α-quartz SiO2 (P3221), P on Si's site next to Sn on Si's site, charge +1, atom: P with 4 O at 1.52 to 1.54 Å, part of the defect | PBEsol ΔSCF on r2SCAN geometries (remark: such values missed their lab check, which had only other elements) | ΔEB(P 2p) relative to P_Si (q = +1): -0.34 eV
clean Ru(0001) surface, reaction Ru(tmm)(CO)3 → Ru(tmm)(CO)3* (between the inhibitors; Ru(tmm)(CO)3 = tricarbonyl(trimethylenemethane)ruthenium) at a full inhibitor layer of benzaldehyde (bound by benzaldehyde → C7H5O* + ½ H2; 2.5 per nm²), less one molecule per cell,, simulation cell cross-section 1.57 nm² | r2SCAN+rVV10 (remark: not checked against measurements; the inhibitors move aside, over an unknown barrier) | ΔE_rxn (separated reactants → adsorbed products): -2.83 eV